HSE06@PBE predicts that Al<sub>2</sub>GaInP<sub>3</sub>As (Pmm2) has a theoretical energy gap of 2.08 eV.
GFN1-xTB (tight binding) gives NbSi<sub>6</sub>C<sub>7</sub> (R3m) (biaxial ε<sub>∥</sub> = -1%, (0001) plane) a density of states within about 0.4 eV of the Fermi energy of 0.231 states/eV per atom.
GGA-PBE gives TiCu<sub>2</sub>Ir (F-43m) an E<sub>form</sub> of -0.25 eV/atom.
GFN1-xTB (tight binding) gives Si2CN4 (Aea2) a cell volume per atom of 14.3 Å^3/atom.
rev-vdW-DF2 gives ordered In<sub>0.75</sub>Ga<sub>0.25</sub>Se (Cmmm) (+3% axial strain in the [001] direction) a theoretical energy gap of 0.00 eV.
GGA-PBE predicts that In<sub>2</sub>SSe<sub>2</sub> (P-6m2) has a crystallographic density D<sub>x</sub> of 5.041 g/cm³, a mean nearest-neighbour (NN) spacing of 2.692 Å, a lattice parameter a of 4.254 Å, a lattice constant c of 8.820 Å and a first-shell ⟨d⟩ at the In site of 2.773 Å.
GGA-PBEsol gives ordered MgS<sub>0.625</sub>Se<sub>0.375</sub> (P3m1) an electron effective mass m* of 0.23 m0.
GGA-PBE gives SnZn<sub>5</sub> (R32) (under an applied pressure of 10 GPa) a density of states within about 0.2 eV of the Fermi energy of 0.307 states/eV per atom.
GGA-PBE predicts that Nb<sub>2</sub>LiNaO<sub>6</sub> (R3) has an electron effective mass m* of 1.34 m0.
GGA-PBEsol gives LaSmSb<sub>2</sub>Te<sub>2</sub> (P4mm) (biaxial ε<sub>∥</sub> = -1.5%, (100) plane) a lattice constant c of 9.161 Å, a crystallographic density D<sub>x</sub> of 7.597 g/cm³, a mean nearest-neighbour (NN) spacing of 3.132 Å, a shortest La–neighbor distance in the first coordination shell of 3.177 Å, a maximum distance from La to its first-shell neighbors of 3.393 Å and a strain along the (100) plane normal of 1.299 %.
r²SCAN+D3(BJ) predicts that CuCl<sub>2</sub> (P4/mmm) (remark: doubtful: it includes the strain energy of another functional's geometry) has an E<sub>form</sub> of -0.44 eV/atom. Experiment gives CuCl2 (C2/m) a formation enthalpy of -220.1 kJ/mol (298 K).
r²SCAN predicts that ordered ZnSe<sub>0.75</sub>S<sub>0.25</sub> (P-43m) has a cell volume per atom of 21.9 Å^3/atom.
GGA-PBE predicts that NiCo<sub>6</sub>Rh (Pm) has a magnetization M of 1.39 μ_B/atom.
BLYP gives a nanosheet of As<sub>2</sub>SeTe<sub>2</sub> (at the lattice parameters of Sb<sub>2</sub>SeTe<sub>2</sub>) an ionization potential of 5.04 eV.
DFT-LDA predicts that Al<sub>8</sub>YCa (Cmmm) (uniaxial [010] strain of +2.4%, laterally clamped) has a density of states within about 0.2 eV of the Fermi energy of 0.466 states/eV per atom, an energy relative to the unstrained structure of 4.098 meV/atom and a longitudinal stress in uniaxial tension (+) or compression (−) of 2.905 GPa.
GGA-PBE gives Zr<sub>2</sub>VY (P3m1) a cell volume per atom of 23.1 Å^3/atom.